Task: estimate the r2SCAN+rVV10 result for MoNi3 (Pmmm, no. 47).
Answer: density of states within about 0.2 eV of the Fermi level 0.972 states/eV per atom and mean Fermi velocity 3.055 10⁵ m/s

Task: estimate the HISS result for Ca2PdZn2 (Immm, no. 71).
Answer: density of states within about 0.2 eV of the Fermi level 0.411 states/eV per atom

Task: estimate the LDA result for La2RuSe (R-3m, no. 166).
Answer: density of states within about 0.2 eV of the Fermi level 0.456 states/eV per atom

Q: What does r2SCAN give for BaPtSn3 (I4mm, no. 107) (lattice parameters set to BaPtGe3 values)?
A: The density of states within about 0.2 eV of the Fermi level is 0.267 states/eV per atom, the Drude plasma energy (mean over directions) is 4.804 eV, the Drude plasma energy (in the basal plane) is 5.054 eV, the Drude plasma energy (along c) is 4.258 eV, the resistivity times mean free path, ρλ (mean over directions) is 18.43 10⁻¹⁶ Ω m² and the resistivity times mean free path, ρλ (in the basal plane) is 17.13 10⁻¹⁶ Ω m².

Task: estimate the r2SCAN result for Ta4AgPd5 (Cmmm).
Answer: density of states within about 0.2 eV of the Fermi level 0.592 states/eV per atom

Q: What does HSE06 give for HfMnAu4 (C2/m)?
A: The density of states within about 0.2 eV of the Fermi level is 0.272 states/eV per atom, the spin polarisation near the Fermi level is 15.53 % and the largest spin moment on one atom is 4.546 μB.

Q: What does PBEsol give for AuCuIn (Imma, no. 74)?
A: The density of states within about 0.2 eV of the Fermi level is 0.275 states/eV per atom.

Q: What does HSE06 give for AlAuNi2 (P4/mmm, no. 123)?
A: The density of states within about 0.2 eV of the Fermi level is 0.145 states/eV per atom, the shear modulus (Hill average) is 88.03 GPa, the Young's modulus (Hill average) is 227.6 GPa, the elastic constant C11 is 272.0 GPa, the elastic constant C12 is 121.4 GPa and the elastic constant C13 is 151.7 GPa.

Q: What does HSE06 give for CuHfZr (I4mm, no. 107)?
A: The density of states within about 0.2 eV of the Fermi level is 0.418 states/eV per atom and the mean Fermi velocity is 4.287 10⁵ m/s.

Task: estimate the r2SCAN result for AlCuRu (P4/nmm, no. 129).
Answer: density of states within about 0.2 eV of the Fermi level 0.686 states/eV per atom

Q: What does WC give for CaLiSb (I4/mmm, no. 139)?
A: The density of states within about 0.2 eV of the Fermi level is 0.256 states/eV per atom.

Task: estimate the HSE06 result for HfPtRu4 (F-43m, no. 216) (lattice parameters set to HfCo4Pt values).
Answer: density of states within about 0.2 eV of the Fermi level 0.785 states/eV per atom

Task: estimate the r2SCAN result for NbSi2Ti2 (P4/mbm, no. 127).
Answer: density of states within about 0.2 eV of the Fermi level 0.442 states/eV per atom

Task: estimate the PBEsol result for IrRhTaZn (I-4m2, no. 119) (ε = +1.5% along [001], all other strain components zero).
Answer: density of states within about 0.2 eV of the Fermi level 0.315 states/eV per atom, mean Fermi velocity 6.953 10⁵ m/s, energy relative to the unstrained cell 3.664 meV/atom and uniaxial stress, positive in tension 5.161 GPa

Task: estimate the HSE06 result for NiB (Pnma).
Answer: density of states within about 0.2 eV of the Fermi level 0.239 states/eV per atom

Task: estimate the LDA result for TaCu (P-6m2) (on the lattice of TaAl).
Answer: density of states within about 0.2 eV of the Fermi level 0.678 states/eV per atom, mean Fermi velocity 4.143 10⁵ m/s, Drude plasma energy (mean over directions) 4.692 eV, Drude plasma energy (in the basal plane) 4.766 eV, Drude plasma energy (along c) 4.543 eV and resistivity times mean free path, ρλ (mean over directions) 10.96 10⁻¹⁶ Ω m²

Q: What does vdW-DF-C09 give for Bi2In2S5 (P-3m1, no. 164) (lattice parameters set to In2Bi2Se5 values)?
A: The density of states within about 0.2 eV of the Fermi level is 0.265 states/eV per atom.

Q: What does r2SCAN+rVV10 give for CoPtSi2 (Pmc2_1, no. 26)?
A: The density of states within about 0.2 eV of the Fermi level is 0.189 states/eV per atom.

Task: estimate the HSE06 result for Cu2Sc2Zn (Immm, no. 71).
Answer: density of states within about 0.2 eV of the Fermi level 0.556 states/eV per atom

Q: What does HSEsol give for Cu2Rh (I4/mmm, no. 139)?
A: The density of states within about 0.2 eV of the Fermi level is 0.587 states/eV per atom and the mean Fermi velocity is 5.224 10⁵ m/s.

Task: estimate the HISS+SOC result for C40 TaSi2 (P6422).
Answer: density of states within about 0.2 eV of the Fermi level 0.264 states/eV per atom

Q: What does r2SCAN give for C15b Ni5Zr (remark: doubtful: the cells may be in different spin or electronic states, so their differences needn't come from the stated change)?
A: The density of states within about 0.2 eV of the Fermi level is 0.755 states/eV per atom.

Task: estimate the r2SCAN result for InTi3 (I4/mmm, no. 139).
Answer: density of states within about 0.2 eV of the Fermi level 0.799 states/eV per atom, mean Fermi velocity 2.712 10⁵ m/s, Drude plasma energy (mean over directions) 3.258 eV, Drude plasma energy (in the basal plane) 3.728 eV, Drude plasma energy (along c) 2.013 eV and resistivity times mean free path, ρλ (mean over directions) 14.89 10⁻¹⁶ Ω m²

Q: What does r2SCAN give for CaLa2RuY (P4/mmm, no. 123) (lattice parameters set to SrLa2YRu values)?
A: The density of states within about 0.2 eV of the Fermi level is 0.976 states/eV per atom, the Drude plasma energy (mean over directions) is 2.970 eV, the Drude plasma energy (in the basal plane) is 3.011 eV, the Drude plasma energy (along c) is 2.886 eV, the resistivity times mean free path, ρλ (mean over directions) is 21.81 10⁻¹⁶ Ω m² and the resistivity times mean free path, ρλ (in the basal plane) is 22.14 10⁻¹⁶ Ω m².

Task: estimate the PBEsol result for MoNbCN (P21/m).
Answer: density of states within about 0.2 eV of the Fermi level 0.443 states/eV per atom, shear modulus (Hill average) 138.0 GPa, Young's modulus (Hill average) 353.8 GPa, Poisson's ratio (Hill average) 0.282, longitudinal speed of sound in a polycrystal 7.337 km/s and transverse speed of sound in a polycrystal 4.042 km/s

Q: What does rev-vdW-DF2 give for PdZnZr2 (P4/mmm, no. 123)?
A: The density of states within about 0.2 eV of the Fermi level is 0.818 states/eV per atom and the mean Fermi velocity is 3.428 10⁵ m/s.

Q: What does HISS give for TiZr2Zn3 (P4/mmm)?
A: The density of states within about 0.2 eV of the Fermi level is 0.232 states/eV per atom.

Q: What does r2SCAN give for Ga2TaV (Amm2, no. 38) (under biaxial strain of +1.6% in the (001) plane, other dimensions fixed)?
A: The density of states within about 0.2 eV of the Fermi level is 0.335 states/eV per atom and the mean Fermi velocity is 3.423 10⁵ m/s.

Q: What does r2SCAN give for Al2CuNiRu2Ti2 (P-4m2, no. 115)?
A: The density of states within about 0.2 eV of the Fermi level is 0.676 states/eV per atom.

Q: What does HSE06 give for AlPd2V (Fm-3m, no. 225) (lattice parameters set to VNi2Al values)?
A: The density of states within about 0.2 eV of the Fermi level is 0.409 states/eV per atom, the spin polarisation near the Fermi level is 19.44 % and the largest spin moment on one atom is 1.951 μB.

Task: estimate the HSEsol result for GeRe (P2_13, no. 198) (lattice parameters set to ReSi values).
Answer: density of states within about 0.2 eV of the Fermi level 0.456 states/eV per atom

Q: What does HSE06 give for ReS2Te2Zr (P3m1, no. 156)?
A: The density of states within about 0.2 eV of the Fermi level is 0.324 states/eV per atom.